Relaxed structures from a DFT study of Si on Sb's site at the Sb core of the 30° Shockley partial in AlSb (F-43m)

They can include metastable forms and reference structures, such as a clean host or a free molecule. Learned potentials proposed many of the starting structures, and made any amorphous part.

The defect in the dipole's cell (Al288Sb287Si, charge -1), relaxed in r2SCAN:
576
Lattice="23.3494 -21.4254 1.0394 22.1577 21.4254 -0.9375 0 0 17.4789" pbc="T T T"
Sb 13.612 10.25 -0.4
Al 16.154 11.132 -0.263
Al 31.306 11.177 -0.329
Sb 18.726 6.678 -0.212
Sb 26.313 6.674 -0.178
Al 21.256 7.56 -0.176
Al 28.829 7.567 -0.238
Sb 21.229 10.235 -0.19
Sb 28.803 10.24 -0.241
Al 23.755 11.123 -0.185
Sb 16.184 13.814 -0.234
Al 18.724 14.699 -0.156
Al 26.277 14.687 -0.179
Sb 23.87 3.107 -0.091
Al 18.789 4.002 -0.139
Al 26.384 4.001 -0.118
Sb 23.757 13.798 -0.146
Sb 18.794 17.376 -0.064
Sb 26.308 17.362 -0.096
Al 16.543 0.433 0.048
Al 23.995 0.434 0.04
Al 21.335 18.282 -0.037
Sb 14.104 -0.541 0.136
Al 13.938 -3.251 0.312
Al 29.267 -3.115 0.254
Sb 31.911 -7.559 0.422
Sb 34.464 -3.906 0.417
Al 11.691 -6.64 0.5
Al 34.444 -6.611 0.524
Si 11.708 -4.226 0.506
Sb 9.178 -7.598 0.642
Al 6.663 -3.171 0.771
Al 37.027 -3.062 0.91
Sb 6.703 -0.47 0.932
Al 4.261 0.479 1.043
Sb 44.903 -0.462 1.165
Al 42.404 0.448 1.231
Sb 4.613 3.139 1.32
Sb 37.194 -0.402 1.366
Al 7.184 4.003 1.394
Sb 7.24 6.686 1.496
Al 37.578 4.086 1.615
Sb 37.618 6.747 1.654
Al 9.791 7.547 1.701
Sb 12.438 3.064 1.824
Sb 35.072 3.262 1.809
Al 32.587 7.63 1.803
Sb 32.57 10.288 1.828
Al 12.344 11.173 1.761
Sb 14.91 6.679 1.867
Sb 30.095 6.684 1.938
Sb 17.43 10.245 1.935
Al 27.535 11.12 1.95
Sb 10.444 -0.711 1.992
Al 14.962 3.999 1.95
Al 30.158 4.008 2.004
Sb 22.526 6.671 2.017
Al 17.445 7.567 1.959
Al 25.047 7.559 2.007
Sb 25.016 10.231 1.995
Al 19.964 11.129 1.992
Sb 19.98 13.807 2.032
Sb 27.529 13.789 1.986
Al 22.509 14.697 2.049
Sb 32.741 -0.45 2.119
Sb 20.072 3.111 2.068
Sb 27.652 3.11 2.07
Al 22.594 3.997 2.081
Sb 22.565 17.374 2.142
Al 25.093 18.277 2.115
Sb 25.299 -0.458 2.22
Al 12.812 0.43 2.238
Al 20.226 0.441 2.244
Al 27.81 0.437 2.181
Sb 17.722 -0.456 2.29
Sb 20.402 -18.297 2.395
Al 22.922 -17.391 2.358
Sb 22.992 -14.715 2.441
Al 22.985 -6.688 2.449
Sb 22.923 -4.014 2.376
Al 17.842 -3.132 2.398
Al 25.444 -3.129 2.381
Al 17.971 -13.8 2.505
Al 25.521 -13.824 2.452
Sb 17.974 -11.131 2.532
Sb 25.546 -11.146 2.483
Al 28.079 -10.26 2.531
Al 20.49 -10.246 2.484
Sb 20.466 -7.573 2.465
Sb 28.071 -7.582 2.501
Sb 15.342 -4.026 2.47
Sb 30.563 -4.008 2.481
Al 10.499 -3.376 2.454
Al 33.09 -3.073 2.532
Al 15.401 -6.694 2.554
Al 30.604 -6.686 2.582
Al 35.055 0.723 2.618
Sb 33.166 -11.18 2.69
Al 12.93 -10.253 2.666
Sb 12.899 -7.597 2.676
Sb 35.716 -7.554 2.741
Al 7.883 -6.744 2.824
Sb 7.942 -4.085 2.892
Al 38.266 -6.699 2.98
Al 8.187 0.435 2.993
Sb 38.326 -4.019 3.07
Al 40.89 -3.142 3.17
Sb 3.085 -0.463 3.235
Al 0.594 0.456 3.299
Sb 41.152 -0.472 3.397
Al 38.655 0.404 3.502
Sb 8.506 3.071 3.561
Sb 38.802 3.105 3.749
Al 11.079 3.906 3.94
Sb 11.075 6.613 3.916
Al 36.364 7.624 3.858
Al 33.868 4.185 4.004
Sb 33.828 6.823 3.994
Al 13.609 7.552 4.028
Sb 13.612 10.249 3.971
Al 31.313 11.15 4.033
Al 28.834 7.572 4.128
Sb 28.8 10.243 4.125
Al 16.152 11.137 4.109
Sb 16.174 13.822 4.14
Sb 16.252 3.108 4.177
Sb 31.425 3.11 4.175
Al 18.786 3.998 4.234
Al 26.384 3.999 4.248
Sb 18.723 6.674 4.159
Sb 26.319 6.673 4.188
Al 21.254 7.56 4.195
Sb 21.232 10.237 4.178
Al 23.759 11.127 4.184
Sb 23.771 13.804 4.221
Al 18.716 14.7 4.219
Al 26.296 14.698 4.185
Al 31.519 0.414 4.329
Sb 23.873 3.108 4.274
Sb 18.775 17.377 4.319
Sb 26.362 17.377 4.264
Al 21.314 18.28 4.339
Sb 21.531 -0.455 4.416
Sb 29.018 -0.459 4.411
Al 16.397 0.441 4.442
Al 24.034 0.437 4.396
Sb 24.167 -18.29 4.537
Al 19.146 -17.397 4.596
Al 26.706 -17.389 4.551
Sb 26.782 -14.711 4.641
Al 21.731 -13.822 4.634
Sb 24.256 -7.579 4.643
Sb 19.137 -4.018 4.578
Sb 26.727 -4.022 4.589
Al 21.647 -3.127 4.55
Al 29.253 -3.121 4.63
Sb 13.874 -0.481 4.555
Sb 19.213 -14.718 4.672
Al 29.323 -13.827 4.709
Sb 21.749 -11.144 4.666
Sb 29.359 -11.142 4.729
Al 24.273 -10.255 4.664
Al 16.716 -10.249 4.729
Sb 16.692 -7.582 4.715
Al 19.201 -6.69 4.653
Al 26.784 -6.696 4.671
Al 14.088 -3.158 4.663
Sb 14.208 -11.147 4.818
Al 31.9 -10.251 4.849
Sb 31.916 -7.555 4.791
Sb 11.573 -3.991 4.847
Sb 34.483 -3.904 4.781
Al 11.637 -6.682 4.863
Al 34.451 -6.61 4.89
Sb 9.136 -7.61 5.001
Al 6.741 -3.166 5.112
Sb 6.984 -0.478 5.236
Al 35.116 0.722 5.233
Al 37.068 -3.096 5.259
Al 4.458 0.448 5.372
Sb 44.823 -0.462 5.56
Al 42.326 0.45 5.638
Sb 37.431 -0.469 5.715
Sb 4.643 3.124 5.678
Al 7.202 3.996 5.74
Sb 7.25 6.682 5.852
Al 37.605 4.088 5.954
Sb 37.626 6.749 6.022
Sb 35.115 3.238 6.132
Al 9.797 7.547 6.063
Al 12.344 11.176 6.13
Sb 12.399 3.043 6.217
Sb 14.898 6.663 6.242
Al 32.58 7.635 6.207
Sb 32.566 10.291 6.213
Al 14.943 3.976 6.33
Al 30.147 4.011 6.341
Sb 30.088 6.686 6.307
Al 17.437 7.557 6.329
Sb 17.427 10.238 6.302
Al 27.534 11.112 6.321
Sb 20.08 3.113 6.435
Sb 27.643 3.109 6.44
Al 22.6 3.998 6.45
Sb 22.528 6.672 6.385
Al 25.05 7.556 6.373
Sb 25.014 10.229 6.365
Al 19.963 11.124 6.36
Sb 19.984 13.802 6.396
Sb 27.522 13.782 6.361
Al 22.515 14.697 6.413
Sb 32.96 -0.389 6.472
Sb 22.578 17.374 6.497
Al 25.107 18.283 6.464
Sb 17.756 -0.459 6.593
Sb 25.267 -0.462 6.611
Al 20.254 0.443 6.576
Al 27.767 0.436 6.582
Al 22.91 -17.39 6.732
Sb 20.385 -18.295 6.769
Sb 22.986 -14.713 6.812
Al 25.514 -13.816 6.823
Sb 20.465 -7.574 6.841
Al 22.984 -6.69 6.823
Sb 15.373 -4.038 6.838
Sb 22.919 -4.016 6.751
Sb 30.588 -3.986 6.845
Al 17.872 -3.132 6.757
Al 25.439 -3.131 6.754
Al 12.668 0.419 6.798
Al 17.977 -13.799 6.872
Sb 17.976 -11.13 6.906
Sb 25.547 -11.138 6.852
Al 28.081 -10.252 6.903
Al 20.492 -10.246 6.857
Sb 28.081 -7.571 6.87
Al 15.424 -6.711 6.904
Al 30.616 -6.67 6.949
Al 33.121 -3.039 6.889
Al 12.936 -10.284 7.008
Sb 12.921 -7.626 7
Sb 33.168 -11.18 7.058
Sb 35.712 -7.551 7.114
Al 7.878 -6.767 7.213
Al 10.388 -3.29 7.169
Sb 7.872 -4.107 7.307
Al 38.26 -6.694 7.362
Sb 38.308 -4.012 7.468
Sb 3.132 -0.455 7.526
Al 40.869 -3.132 7.553
Al 0.634 0.456 7.614
Al 8.01 0.477 7.552
Sb 10.375 -0.673 7.808
Sb 41.058 -0.454 7.82
Al 38.553 0.479 7.963
Sb 8.466 3.109 7.953
Sb 38.784 3.154 8.135
Al 36.362 7.622 8.227
Al 11.058 3.921 8.326
Al 33.867 4.062 8.348
Sb 11.066 6.624 8.289
Sb 13.612 10.251 8.34
Sb 33.853 6.732 8.354
Al 13.604 7.555 8.399
Al 31.297 11.144 8.41
Sb 16.274 3.111 8.545
Sb 31.39 3.136 8.534
Sb 18.729 6.683 8.528
Al 28.826 7.557 8.502
Sb 21.231 10.238 8.549
Sb 28.792 10.229 8.498
Al 16.155 11.132 8.477
Sb 16.184 13.814 8.505
Al 31.605 0.474 8.616
Sb 23.869 3.105 8.648
Al 18.797 4.01 8.6
Al 26.383 3.997 8.621
Sb 26.31 6.67 8.561
Al 21.259 7.564 8.564
Al 23.757 11.124 8.554
Sb 23.76 13.8 8.593
Al 18.725 14.699 8.583
Al 26.281 14.688 8.559
Sb 26.307 17.364 8.642
Sb 29.096 -0.449 8.746
Sb 18.797 17.376 8.676
Al 21.339 18.282 8.702
Sb 21.485 -0.454 8.799
Al 23.996 0.433 8.78
Al 16.569 0.451 8.787
Sb 24.178 -18.291 8.897
Al 26.716 -17.391 8.906
Al 21.64 -3.125 8.924
Sb 14.115 -0.493 8.876
Al 19.145 -17.391 8.976
Sb 19.211 -14.713 9.046
Sb 26.786 -14.713 9
Al 21.73 -13.82 9.007
Sb 21.753 -11.143 9.037
Al 24.276 -10.252 9.035
Sb 24.263 -7.576 9.013
Al 19.192 -6.689 9.025
Al 26.791 -6.69 9.04
Sb 19.128 -4.014 8.959
Sb 26.737 -4.014 8.956
Al 14.141 -3.177 9.041
Al 29.266 -3.116 8.993
Al 29.329 -13.837 9.071
Sb 29.36 -11.15 9.096
Al 16.707 -10.252 9.101
Sb 16.679 -7.581 9.093
Sb 14.19 -11.135 9.196
Al 31.899 -10.255 9.217
Sb 31.911 -7.559 9.162
Al 11.69 -6.866 9.239
Sb 11.708 -4.236 9.245
Sb 34.464 -3.906 9.156
Al 34.444 -6.611 9.264
Sb 9.138 -7.628 9.381
Al 6.656 -3.155 9.508
Al 37.026 -3.062 9.65
Sb 6.704 -0.46 9.669
Al 4.256 0.481 9.782
Sb 44.904 -0.462 9.904
Al 42.404 0.448 9.971
Sb 37.194 -0.402 10.105
Sb 4.612 3.14 10.059
Al 7.182 4.007 10.134
Sb 7.239 6.689 10.235
Al 37.578 4.086 10.356
Sb 37.617 6.748 10.397
Al 9.791 7.547 10.441
Sb 35.071 3.262 10.549
Al 32.587 7.626 10.545
Al 12.344 11.173 10.5
Sb 12.439 3.067 10.567
Sb 14.91 6.681 10.607
Sb 32.568 10.284 10.572
Sb 10.44 -0.68 10.736
Al 14.966 4.001 10.693
Al 30.158 4.006 10.744
Sb 30.095 6.681 10.678
Al 17.447 7.568 10.699
Al 25.047 7.558 10.747
Sb 17.43 10.246 10.675
Sb 25.015 10.231 10.736
Al 19.965 11.13 10.732
Al 27.534 11.117 10.693
Sb 27.527 13.787 10.727
Sb 20.073 3.113 10.808
Sb 27.652 3.108 10.81
Al 22.595 3.998 10.821
Sb 22.526 6.671 10.757
Sb 19.981 13.808 10.771
Al 22.511 14.698 10.789
Sb 32.74 -0.449 10.859
Al 27.81 0.436 10.921
Sb 22.568 17.375 10.882
Al 25.096 18.278 10.859
Sb 17.725 -0.453 11.034
Sb 25.299 -0.458 10.96
Al 12.823 0.438 11
Al 20.231 0.443 10.985
Sb 20.402 -18.297 11.134
Al 22.922 -17.391 11.097
Sb 22.922 -4.014 11.118
Al 17.87 -3.127 11.147
Al 25.444 -3.129 11.122
Sb 22.992 -14.715 11.18
Al 17.971 -13.801 11.246
Al 25.52 -13.824 11.191
Sb 25.546 -11.146 11.222
Al 20.491 -10.246 11.224
Sb 20.468 -7.574 11.207
Sb 28.071 -7.582 11.24
Al 22.987 -6.688 11.189
Sb 15.371 -4.032 11.246
Sb 30.563 -4.008 11.22
Sb 17.975 -11.132 11.275
Al 28.079 -10.26 11.27
Al 15.418 -6.706 11.291
Al 30.604 -6.686 11.321
Al 33.09 -3.073 11.272
Sb 33.166 -11.179 11.429
Al 12.937 -10.281 11.416
Al 10.414 -3.294 11.38
Al 35.055 0.723 11.358
Sb 12.919 -7.621 11.453
Sb 35.716 -7.553 11.48
Al 7.883 -6.756 11.586
Sb 7.893 -4.093 11.644
Al 38.266 -6.699 11.719
Al 8.169 0.449 11.742
Sb 38.327 -4.019 11.809
Al 40.891 -3.142 11.908
Sb 3.086 -0.463 11.976
Al 0.594 0.456 12.039
Sb 41.153 -0.472 12.136
Al 38.655 0.403 12.241
Sb 8.503 3.079 12.302
Sb 38.802 3.105 12.489
Al 36.365 7.624 12.603
Al 11.081 3.905 12.687
Al 33.868 4.186 12.745
Sb 11.075 6.613 12.656
Sb 33.828 6.824 12.737
Sb 13.612 10.249 12.711
Al 13.609 7.552 12.769
Al 16.151 11.137 12.849
Al 31.313 11.151 12.78
Sb 16.252 3.107 12.919
Sb 31.425 3.111 12.916
Sb 18.722 6.674 12.899
Sb 26.319 6.673 12.929
Al 21.253 7.56 12.935
Al 28.834 7.572 12.868
Sb 21.232 10.236 12.918
Sb 28.8 10.243 12.867
Al 23.759 11.127 12.925
Sb 16.174 13.822 12.88
Al 26.296 14.697 12.932
Sb 23.873 3.108 13.015
Al 18.785 3.997 12.975
Al 26.384 3.999 12.988
Sb 23.771 13.804 12.961
Al 18.716 14.7 12.959
Sb 26.358 17.377 13.012
Al 24.034 0.437 13.136
Al 31.519 0.415 13.069
Sb 18.775 17.377 13.058
Al 21.314 18.28 13.078
Sb 21.531 -0.455 13.158
Sb 29.019 -0.458 13.152
Al 16.395 0.44 13.188
Sb 24.167 -18.291 13.277
Al 19.146 -17.397 13.336
Al 26.705 -17.388 13.292
Sb 19.136 -4.017 13.335
Sb 26.727 -4.022 13.329
Al 21.647 -3.127 13.295
Sb 13.871 -0.481 13.311
Sb 19.213 -14.718 13.413
Sb 26.782 -14.71 13.38
Al 21.731 -13.821 13.374
Al 29.322 -13.826 13.45
Sb 21.749 -11.144 13.406
Al 24.273 -10.255 13.404
Sb 24.256 -7.579 13.384
Al 19.202 -6.689 13.394
Al 26.784 -6.696 13.411
Al 14.087 -3.159 13.429
Al 29.253 -3.121 13.37
Sb 29.359 -11.142 13.469
Al 16.715 -10.247 13.471
Sb 16.693 -7.58 13.464
Sb 31.916 -7.555 13.53
Sb 34.483 -3.904 13.52
Sb 14.208 -11.146 13.576
Al 31.9 -10.251 13.589
Al 11.638 -6.682 13.629
Al 34.451 -6.61 13.63
Sb 11.577 -3.991 13.671
Sb 9.136 -7.61 13.759
Al 6.736 -3.163 13.89
Al 37.068 -3.096 13.998
Sb 6.981 -0.477 13.984
Al 35.116 0.722 13.973
Al 4.456 0.449 14.115
Sb 44.823 -0.462 14.299
Al 42.326 0.45 14.377
Sb 4.642 3.125 14.419
Sb 37.431 -0.47 14.454
Al 7.202 3.996 14.487
Sb 7.25 6.681 14.593
Al 37.605 4.088 14.694
Sb 37.627 6.749 14.765
Al 9.797 7.547 14.804
Sb 35.116 3.238 14.873
Al 32.58 7.642 14.948
Al 12.344 11.176 14.87
Sb 12.397 3.035 14.959
Sb 14.897 6.66 14.982
Sb 30.089 6.689 15.048
Sb 17.426 10.236 15.042
Sb 32.568 10.297 14.958
Al 14.938 3.973 15.072
Al 30.147 4.014 15.082
Sb 22.528 6.671 15.125
Al 17.435 7.555 15.069
Al 25.049 7.556 15.113
Sb 25.014 10.228 15.105
Al 19.962 11.123 15.1
Al 27.534 11.114 15.065
Sb 19.983 13.801 15.136
Sb 27.522 13.782 15.104
Sb 32.96 -0.389 15.212
Sb 20.078 3.111 15.175
Sb 27.644 3.11 15.18
Al 22.598 3.997 15.19
Al 22.512 14.696 15.153
Sb 22.574 17.373 15.238
Al 25.103 18.282 15.211
Sb 17.752 -0.462 15.336
Al 20.249 0.441 15.317
Al 27.767 0.437 15.322
Sb 25.268 -0.461 15.351
Sb 20.385 -18.295 15.509
Al 22.91 -17.39 15.471
Sb 22.919 -4.016 15.493
Al 17.843 -3.136 15.508
Al 25.439 -3.131 15.495
Sb 22.987 -14.713 15.552
Al 17.977 -13.797 15.613
Al 25.515 -13.816 15.563
Sb 17.975 -11.128 15.648
Sb 25.547 -11.138 15.592
Al 28.081 -10.252 15.642
Al 20.491 -10.245 15.597
Sb 20.463 -7.573 15.584
Sb 28.081 -7.571 15.61
Al 15.407 -6.697 15.643
Al 22.982 -6.69 15.563
Sb 15.342 -4.028 15.619
Sb 30.588 -3.986 15.584
Al 33.121 -3.038 15.629
Al 12.655 0.41 15.563
Al 30.616 -6.67 15.689
Sb 33.167 -11.18 15.797
Al 12.931 -10.254 15.758
Sb 12.907 -7.599 15.778
Sb 35.712 -7.551 15.853
Al 7.876 -6.755 15.976
Al 38.259 -6.694 16.101
Sb 7.904 -4.1 16.057
Al 10.471 -3.373 16.094
Sb 38.307 -4.012 16.207
Al 40.869 -3.132 16.292
Sb 3.13 -0.456 16.268
Al 8.025 0.463 16.301
Al 0.633 0.456 16.354
Sb 10.375 -0.707 16.554
Sb 41.059 -0.455 16.559
Al 38.553 0.478 16.702
Sb 8.467 3.101 16.694
Sb 38.785 3.152 16.874
Sb 11.066 6.623 17.028
Al 36.361 7.629 16.967
Al 11.057 3.92 17.065
Al 33.867 4.064 17.087
Sb 33.853 6.734 17.093
Al 13.604 7.554 17.138
Sb 16.267 3.098 17.284
Sb 31.391 3.138 17.273
Al 31.605 0.475 17.355
Sb 21.484 -0.454 17.538
Sb 29.097 -0.448 17.485
Sb 24.177 -18.291 17.636
Al 26.716 -17.391 17.648
Al 19.146 -17.391 17.715
Sb 26.786 -14.713 17.74
Al 21.731 -13.819 17.746
Sb 19.122 -4.013 17.698
Sb 26.738 -4.014 17.696
Al 21.634 -3.126 17.663
Sb 19.212 -14.713 17.785
Al 29.329 -13.838 17.812
Sb 29.361 -11.15 17.836
Sb 21.753 -11.143 17.776
Al 24.276 -10.253 17.775
Al 16.702 -10.242 17.84
Sb 16.668 -7.573 17.833
Sb 24.263 -7.576 17.752
Al 19.182 -6.687 17.765
Al 26.791 -6.69 17.779
Sb 14.187 -11.129 17.936
Al 31.899 -10.255 17.957
